At the LDA level, SnGe<sub>2</sub>Sb<sub>2</sub>Te<sub>6</sub> (#160) shows a density of states within about 0.4 eV of the Fermi level of 0.214 states/eV per atom.
According to r2SCAN, antiperovskite MgCNi<sub>3</sub> (pressure: 12 GPa) has a density of states within about 0.2 eV of the Fermi level of 0.817 states/eV per atom.
At the PBE level, Fe<sub>3</sub>MgC<sub>2</sub> (#191) shows a largest spin moment on one atom of 0.500 μB.
According to PBEsol, hcp Mg (P63/mmc) (+2.25% uniaxial strain along [11-20], other dimensions held) (remark: doubtful) has an energy relative to the unstrained cell of 1.040 meV/atom.